DFT results

formula	symmetry	case	method	remark	result
trigonal Sc6WSb2	P31m, No. 157	neutral Sb on the Sc site (SbSc) (12-fold site), 27 atoms per supercell, pure elements as reference	HSE06	doubtful: it includes the strain energy of another functional's geometry	defect formation energy 0.89 eV
trigonal NiAu2Sb6	P-31m, No. 162	-	PBEsol	without LO-TO splitting	top optical phonon 197 cm⁻¹
Pd8Si2S	C2/m	-	PBEsol	-	lowest optical phonon at the zone centre (negative if imaginary) 59.89 cm⁻¹
rhombohedral Y4PdCu2Zn(11-20) slab	R-3m, No. 166	d_slab = 12.2 Å	r2SCAN+rVV10	-	density of states within about 0.2 eV of the Fermi level 0.728 states/eV per atom
K2BC3N3	Fdd2	O substituting for N (5-fold site), 1 in 12	r2SCAN+D3(BJ)-ATM	-	substitution energy -0.70 eV
Sc4Te4Se	C2/m	-	PBEsol	-	volume 25.1 Å³ per atom
VAu6Cu	Pmmm	Ag substituting for Cu, 1 in 4	MACE-MPA-0 (machine-learned potential)	-	substitution energy -0.16 eV
tetragonal LaZnSi	I-4m2, No. 119	-	HISS+SOC	-	calculated band gap 0.00 eV
trigonal Rh2Pt	P-3m1, No. 164	neutral Pt on the Rh site (PtRh), 27-atom supercell	TM	-	density of states within about 0.4 eV of the Fermi level 1.528 states/eV per atom
Hf2ZrNbN4	Pmm2	neutral Hf vacancy (site 1 of 2), 32-atom cell, from the pure elements	HSE06	doubtful: it includes the strain energy of another functional's geometry	defect formation energy 2.23 eV
orthorhombic Sc3In2AlN6	Amm2, No. 38	Pb substituting for In (PbIn) (site 2 of 2), x_Pb = 25%	r²SCAN	-	lattice constant a 4.528 Å; lattice constant b 4.566 Å; lattice constant c 13.60 Å; mean distance from the doped site to its 6 nearest neighbours 2.349 Å; change in volume per atom 2.751 %
monoclinic ZrTi3Co2Ge2	Pm, No. 6	-	r²SCAN	-	volume 15.5 Å³ per atom
triclinic Pd5Au4Ag2	P-1, No. 2	Pt substituting for Ag (PtAg), sublattice concentration 1/6	PET-OMAD-S (machine-learned potential)	-	substitution energy 0.23 eV
tetragonal NbNi2Si2	I4/mmm, No. 139	-	r²SCAN	-	lattice constant a 3.587 Å; lattice constant c 9.919 Å
monoclinic Tc2P3	C2/m, No. 12	neutral vacancy on the Tc sublattice (VTc) (6-fold site), 30-atom supercell	r²SCAN	-	density of states within about 0.4 eV of the Fermi level 0.326 states/eV per atom
cubic silver tetracyanoborate (AgBC4N4)	P-43m, No. 215	Na substituting for Ag (NaAg), sublattice concentration 1/4	HSE06	-	lattice constant a 5.815 Å; mean distance from the doped site to its 4 nearest neighbours 2.371 Å; change in volume per atom 1.493 %
V11Ru	Immm	(001) surface, 6.2 Å film	HSE06	-	calculated band gap 0.00 eV
cubic CoSeS(001) slab	P2_13, No. 198	d_slab = 8.3 Å	r²SCAN	-	work function 4.78 eV
tetragonal PtAgCu2	P4/mmm, No. 123	Li substituting for Ag (LiAg), sublattice concentration 1/8	r2SCAN+rVV10	-	density of states within about 0.4 eV of the Fermi level 0.371 states/eV per atom
Ru7B3	P63mc	Pt substituting for Ru (site 1 of 3), 1 in 28	r2SCAN+SOC	doubtful: it includes the strain energy of another functional's geometry	substitution energy 0.25 eV
cubic K2NbSnO6	Fm-3m, No. 225	neutral Nb on the Sn site (NbSn), 40-atom supercell	WC	-	density of states within about 0.4 eV of the Fermi level 0.422 states/eV per atom
Sc3Ir2Ga4	C2/m	(100) surface, 8.5 Å film	PBEsol	-	density of states within about 0.2 eV of the Fermi level 0.681 states/eV per atom
GaAl2P3	C2221	(110) surface, 10.4 Å film	mBEEF	doubtful: it includes the strain energy of another functional's geometry	surface energy 1.64 J/m²
monoclinic SrCuInS3(001) slab	P2_1/m, No. 11	d_slab = 8.1 Å	HSE06	-	calculated smallest direct gap 1.512 eV